{"compound": "Sr3Ca4Zn (110) surface", "space_group": "P4/mmm", "system": "8.2 Å film", "method": "DFT (LDA)", "remark": "doubtful: it includes the strain energy of another functional's geometry", "specific surface energy [J/m2]": 0.67}
{"compound": "ZnO", "method": "SCAN", "median optical transition energy [eV]": 7.878}
{"compound": "SrNiSi2", "space_group": "R3m", "system": "neutral Si interstitial (Si_i), 32-atom cell", "method": "BEEF-vdW", "density of states within about 0.4 eV of the Fermi energy [states/eV per atom]": 0.354}
{"compound": "CdHgZn2Te4", "space_group": "Cm", "system": "Bi substituting for Hg, 1 in 4", "method": "hybrid DFT (HSE06)", "calculated max. energy gap near E_F [eV]": 1.200, "calculated energy of the lowest unoccupied state relative to the highest occupied state [eV]": 0.000}
{"compound": "Sc3Hf4Zr4", "space_group": "P-1", "system": "neutral Sc vacancy (VSc) (next to 5 Hf, 2 Sc and 5 Zr), 44-atom cell", "method": "hybrid DFT (HSE06)", "density of states within about 0.4 eV of the Fermi energy [states/eV per atom]": 0.987}
{"compound": "Ca2ScSbO6", "space_group": "Fm-3m", "method": "DFT (PBEsol)", "remark": "doubtful", "direction-averaged hole mass m_h (harmonic mean) [m₀]": 1.130}
{"compound": "HfPd2Sn", "system": "(110) slab, about 9 Å thick, with Zr for the outermost Hf", "method": "HSEsol", "density of states within about 0.2 eV of the Fermi energy [states/eV per atom]": 0.442}
{"compound": "ZrAuGa (110) surface", "space_group": "Pnma", "system": "5.2 Å film", "method": "HSEsol+SOC", "vacuum work function [eV]": 4.43}
{"compound": "Zn7S4Te3", "space_group": "R3m", "system": "Se replacing Te (SeTe) (site 1 of 3), 1 in 9", "method": "optPBE-vdW", "remark": "doubtful: it includes the strain energy of another functional's geometry", "substitutional energy [eV]": -0.75}
{"compound": "ordered GaSe0.5S0.5", "system": "Sb replacing Se (SbSe) in a sheet, 1 in 8", "method": "DFT (LDA)", "EA [eV]": 5.47}
{"compound": "ordered Ga0.5Al0.5P0.75As0.25", "space_group": "P3m1", "method": "RS-DDH", "calculated max. energy gap near E_F [eV]": 2.144, "calculated energy of the lowest unoccupied state relative to the highest occupied state [eV]": 2.144}
{"compound": "LaBr2", "system": "S replacing Br (SBr) in a sheet, 1 in 24", "method": "DFT (r2SCAN)", "remark": "doubtful: the cells may differ in a second way, such as a distortion that only some of them made, so their differences needn't come from the stated change", "substitutional energy [eV]": -0.39}
{"compound": "K2Cu2Si3C", "space_group": "I4mm", "method": "MS2", "electron effective mass m* [m₀]": 0.45}
{"compound": "YScIr (001) surface", "space_group": "Pnma", "system": "4.3 Å film", "method": "vdW-DF-C09", "vacuum work function [eV]": 1.97}
{"compound": "Be12W", "space_group": "I4/mmm", "system": "neutral Be vacancy (VBe) (10-fold site), 52-atom cell, Be-rich", "method": "PET-OMAD-S (machine-learned potential)", "formation enthalpy [eV]": 1.42}
{"compound": "W2Cr2CN3", "space_group": "P-6m2", "method": "PET-OMat-S (machine-learned potential)", "second-order elastic constant C44 [GPa]": 146.2, "Poisson's ratio from the Hill-averaged bulk and shear moduli": 0.262}
{"compound": "SrSnO3", "space_group": "Imma", "system": "P replacing O (PO) (4-fold site), 4.17% P", "method": "DFT (PBEsol)", "calculated energy of the lowest unoccupied state relative to the highest occupied state [eV]": 0.283}
{"compound": "CrCo5Al4", "space_group": "P4/mmm", "method": "DFT (PBEsol)", "bulk modulus [GPa]": 201}
{"compound": "PtPdZn4", "system": "(100) slab, about 8 Å thick (on the ordered crystal's own axes), with Ag for the outermost Zn", "method": "hybrid DFT (HSE06)", "vacuum work function [eV]": 4.17}
{"compound": "Be2SSe", "space_group": "I-42d", "system": "Sb substituting for S, 1 in 8", "method": "SOGGA11", "substitutional energy [eV]": 3.62}
{"compound": "Pb2Sn2SeTe3", "space_group": "C2/m", "method": "PET-MAD-S 1.6 (machine-learned potential)", "frequency of the lowest Γ-point optical mode (negative values denote imaginary frequencies) [cm-1]": -31.31}
{"compound": "Fe3PtB4", "space_group": "Imm2", "method": "PET-OMat-S (machine-learned potential)", "atomic volume [Å3/atom]": 8.8}
{"compound": "perovskite CaTiO3", "space_group": "Pnma", "method": "hybrid DFT (HSE06)", "a-axis length [Å]": 5.435, "cell parameter along the b axis [Å]": 7.610, "c-axis length [Å]": 5.354, "observed": "a = 3.81 Å (perovskite, idealised cubic cell, true symmetry lower, on the paper's own axes)"}
{"compound": "hexagonal ZrO", "space_group": "P-62m", "system": "Sc substituting for Zr (6-fold site), 5.56% Sc", "method": "DFT (PBEsol)", "density of states within about 0.4 eV of the Fermi energy [states/eV per atom]": 0.099}
{"compound": "CaZn2Bi2", "space_group": "P-3m1", "method": "hybrid DFT (HSE06)", "remark": "doubtful: it includes the strain energy of another functional's geometry", "ΔE_f [eV atom⁻¹]": -0.38}
{"compound": "Ag2HgBr4", "space_group": "I-42m", "method": "hybrid DFT (HSE06)", "calculated max. energy gap near E_F [eV]": 2.526, "calculated energy of the lowest unoccupied state relative to the highest occupied state [eV]": 2.526}
{"compound": "CuPt2NiAl4", "space_group": "Pmmm", "method": "DFT (r2SCAN)", "density of states within about 0.4 eV of the Fermi energy [states/eV per atom]": 0.283, "alloy formation enthalpy from the P4/mmm parent compounds Pt3NiAl4 and Cu3NiAl4 [meV per atom]": -16.62}
{"compound": "Ga8Te3Se4S", "space_group": "P1", "system": "Br substituting for Te (site 1 of 3), 1 in 6", "method": "DFT (LDA)", "remark": "doubtful: it includes the strain energy of another functional's geometry", "substitutional energy [eV]": -0.01}
{"compound": "CsBeBr3 (010) surface", "space_group": "Cmc21", "system": "14.2 Å film", "method": "DFT (r2SCAN)", "remark": "doubtful: the cells may differ in a second way, such as a distortion that only some of them made, so their differences needn't come from the stated change", "calculated bandgap [eV]": 5.36}
{"compound": "PdNi5PtGe4", "space_group": "P3m1", "system": "Al substituting for Ge (8-fold site), 1 in 12", "method": "HSE12s", "density of states within about 0.4 eV of the Fermi energy [states/eV per atom]": 0.328}
{"compound": "Hf4BiAsP2", "space_group": "P-6m2", "method": "DFT (PBEsol)", "remark": "without LO-TO splitting", "highest-frequency Γ mode without LO–TO splitting [cm-1]": 389}
{"compound": "ordered In0.75Ga0.25Te", "space_group": "Cmmm", "system": "neutral In vacancy (VIn) (site 1 of 2), 32-atom cell", "method": "DFT (r2SCAN)", "mean radial displacement of the defect's first coordination shell (positive outward) [Å]": -0.010, "greatest distance moved by any host atom [Å]": 0.155}